DFT results

GGA-PBEsol run on In4AlSb2As3 in C2 finished: mean bond length between the Sb site and its 4 nearest neighbours = 2.769 angstrom
GGA-PBEsol run on Ga3Al3Sb2N4 in Cm finished: mean bond length between the Sb site and its 4 nearest neighbours = 2.652 angstrom
GGA-PBEsol run on In4Ga2SbAs5 in C2 finished: mean bond length between the Sb site and its 4 nearest neighbours = 2.700 angstrom
GGA-PBE run on In3AlGaN2Sb3 in Cm finished: mean bond length between the Sb site and its 4 nearest neighbours = 2.804 angstrom
GGA-PBEsol run on SbGa3PAs3 in Pm finished: mean bond length between the Sb site and its 4 nearest neighbours = 2.699 angstrom
GGA-PBE run on Ga5AlSb6 in Cm finished: mean bond length between the Sb site and its 4 nearest neighbours = 2.693 angstrom
GGA-PBE run on In4Ga2Sb3As3 in Cm finished: mean bond length between the Sb site and its 4 nearest neighbours = 2.804 angstrom